Computed values

La3Bi2Se in Immm, no. 71 by PBEsol => density of states within about 0.2 eV of the Fermi level 0.385 states/eV per atom, shear modulus (Hill average) 31.11 GPa, Young's modulus (Hill average) 79.36 GPa, Poisson's ratio (Hill average) 0.276, longitudinal speed of sound in a polycrystal 3.598 km/s, transverse speed of sound in a polycrystal 2.003 km/s
InCu4Sn in F-43m by r2SCAN => density of states within about 0.2 eV of the Fermi level 0.230 states/eV per atom, Drude plasma energy (mean over directions) 6.310 eV, resistivity times mean free path, ρλ (mean over directions) 13.32 10⁻¹⁶ Ω m²
In2Ga2NSb3 in P3m1, on the lattice of In2Al2NSb3 by HSE06 => density of states within about 0.2 eV of the Fermi level 0.113 states/eV per atom
Ti4InSiN2 in P-6m2 by r2SCAN => density of states within about 0.2 eV of the Fermi level 0.506 states/eV per atom
PtIrCu2 in Fm-3m, no. 225 by HSE03 => density of states within about 0.2 eV of the Fermi level 1.134 states/eV per atom, mean Fermi velocity 2.939 10⁵ m/s
Mo3Ag in Immm by LDA (VWN) => density of states within about 0.2 eV of the Fermi level 0.811 states/eV per atom, mean Fermi velocity 3.983 10⁵ m/s
Ir2PdZn4 in I4/mmm by LDA => density of states within about 0.2 eV of the Fermi level 0.197 states/eV per atom
HfZr3C in Pm-3m by HISS => density of states within about 0.2 eV of the Fermi level 1.052 states/eV per atom
ScPt2 in I4/mmm, no. 139 by LDA (VWN) => density of states within about 0.2 eV of the Fermi level 0.688 states/eV per atom, mean Fermi velocity 3.334 10⁵ m/s
MgMnNi4Au2N2 in I4/mmm, no. 139, biaxial ε_∥ = -2%, (100) plane by HSE06 (remark: not the ground state) => density of states within about 0.2 eV of the Fermi level 0.145 states/eV per atom, spin polarisation near the Fermi level -19.39 %, largest spin moment on one atom 3.433 μB
Ti4P5 in I4/m by r2SCAN+SOC => density of states within about 0.2 eV of the Fermi level 0.345 states/eV per atom
Ba2PtAu in Amm2, no. 38, P = 6 GPa by HSE06 => density of states within about 0.2 eV of the Fermi level 0.504 states/eV per atom, mean Fermi velocity 5.459 10⁵ m/s
BaZnSi3 in I4mm, no. 107 by WC => density of states within about 0.2 eV of the Fermi level 0.321 states/eV per atom
Au2CuAl in P4/mmm by rev-vdW-DF2 => density of states within about 0.2 eV of the Fermi level 0.275 states/eV per atom, mean Fermi velocity 10.74 10⁵ m/s
TiNb2Sn in Ama2, no. 40 by r2SCAN => density of states within about 0.2 eV of the Fermi level 1.394 states/eV per atom
Ti3W3Au2 in R32 by HSE06 => density of states within about 0.2 eV of the Fermi level 0.640 states/eV per atom